Simulation summary

optPBE-vdW gives LaSc2Ga2 (Fmmm) a density of states N(E) averaged over approximately E_F ± 0.4 eV of 1.069 states/eV per atom.

LDA predicts that Hf2Ta2TeSe (Imma) has a density of states N(E) averaged over approximately E_F ± 0.4 eV of 0.633 states/eV per atom.

r2SCAN+SOC predicts that a substitutional Br impurity at the S site (3-fold site) in Ta4AlS8 (F-43m) (Br doping level: 3.12%) (remark: doubtful: the cells may differ in a second way, such as a distortion that only some of them made, so their differences needn't come from the stated change) has a density of states N(E) averaged over approximately E_F ± 0.4 eV of 0.281 states/eV per atom.

PBEsol gives HfTi3In2Al2 (I4mm) a density of states N(E) averaged over approximately E_F ± 0.4 eV of 0.780 states/eV per atom, a G_VRH of 61.45 GPa, a Young's modulus E in the Hill approximation of 156.2 GPa, a highest Γ-point phonon frequency of the simulation cell of 324.7 cm-1, a mixing enthalpy with respect to P4/mmm Ti2InAl and P4/mmm Hf2InAl of 4.812 meV atom⁻¹ and a Poisson's ratio (Voigt–Reuss–Hill average) of 0.271.